Computed values

* ZnCd2MgTe4 in R3m, #160: MACE-MPA-0 (machine-learned potential) formation energy -0.6 eV per atom
* Tl2WF6 in P-3m1: r²SCAN formation energy -2.3 eV per atom
* Ti2PdS6 in P-1: MS-B86bl (remark: doubtful: it includes the strain energy of another functional's geometry) formation energy -0.8 eV per atom
* ordered Zr0.5Ti1.5B in P-1, #2: r²SCAN formation energy -0.5 eV per atom
* Ge3Bi2Se2Te4 in R3m, #160: rev-vdW-DF2 formation energy -0.1 eV per atom
* silicon monoselenide in F-43m, #216: r²SCAN (remark: doubtful: it includes the strain energy of another functional's geometry) formation energy 0.5 eV per atom
* Cu2Sc2S5 in P42/m, #84: PET-OMat-S (machine-learned potential) formation energy -0.9 eV per atom
* Sn2Pb5Se7 in Immm, #71: PET-MAD-S 1.6 (machine-learned potential) formation energy -0.6 eV per atom
* ScLaRu2O6 in C2/m: r²SCAN formation energy -2.1 eV per atom
* PtCo2Ti3Si3 in Cm, #8: GAM (remark: doubtful: it includes the strain energy of another functional's geometry) formation energy -0.2 eV per atom
* Mo3NbS4Se4 in P-6m2, #187: PET-MAD-S 1.6 (machine-learned potential) (remark: doubtful: it includes the strain energy of another functional's geometry) formation energy -0.9 eV per atom
* Cu3AgPd2 in Fddd, #70: AM05 (remark: doubtful: it includes the strain energy of another functional's geometry) formation energy 0.0 eV per atom
* Bi7Ga5In2 in R3m, #160: PBEsol formation energy 0.1 eV per atom
* GaV6N in R-3, #148: PBEsol formation energy -0.4 eV per atom
* Pt14CrV in Imm2, #44: SevenNet-0 (machine-learned potential) formation energy -0.2 eV per atom
* Mo2CaSrO8 in I-4, #82: BEEF-vdW formation energy -2.7 eV per atom
* Sn2Mo5V in P-4m2, #115: HSE06 (remark: doubtful: it includes the strain energy of another functional's geometry) formation energy 0.0 eV per atom
* Ni6PtPd3 in Cm, #8, Cm atomic arrangement with 36% mixed pairs: HSE06 (remark: doubtful: it includes the strain energy of another functional's geometry) formation energy -0.3 eV per atom
* NiMoNb2 in Fm-3m, #225: RPA@r2SCAN formation energy 0.0 eV per atom
* Co2Ni2PtAl5 in P2/m: SevenNet-l3i5 (machine-learned potential) formation energy -0.7 eV per atom
* PtCr2WC in P4/mmm, #123: PBEsol formation energy -0.1 eV per atom
* Cu7W6 in R-3m, #166: LDA (remark: doubtful: it includes the strain energy of another functional's geometry) formation energy 0.2 eV per atom
* IrV2 in Fd-3m, #227: RPA@PBEsol (remark: doubtful: it includes the strain energy of another functional's geometry) formation energy -0.3 eV per atom
* Hf2WTaC4 in C2/m, #12: vdW-DF3-opt1 (remark: doubtful: it includes the strain energy of another functional's geometry) formation energy -0.7 eV per atom
* titanium monotelluride in Cmcm, #63: LDA (remark: doubtful: it includes the strain energy of another functional's geometry) formation energy -0.7 eV per atom
* ordered ScSe0.25S0.75 in Cmmm, #65: PBEsol formation energy -1.9 eV per atom
* HgS in P42/mnm: vdW-DF3-opt2 (remark: doubtful: it includes the strain energy of another functional's geometry) formation energy -0.2 eV per atom; vs measured: HgS (cinnabar (red), P3121): formation enthalpy -13.9 kcal/mol
* Pt2ZrS2Se4 in Cm, #8: rev-vdW-DF2 formation energy -0.7 eV per atom
* Sn2PbCaTe4 in Imma, #74, Imma atomic arrangement with 62% mixed pairs: HSE06 formation energy -0.7 eV per atom
* NaKSe in P4/nmm, #129: HSE06 (remark: doubtful: it includes the strain energy of another functional's geometry) formation energy -1.2 eV per atom
* Sc2Ga2Se3Te3 in P2/m, #10: LDA formation energy -0.9 eV per atom
* ordered Ta0.2Nb0.8Ru in P2/m, #10: PBEsol formation energy -0.3 eV per atom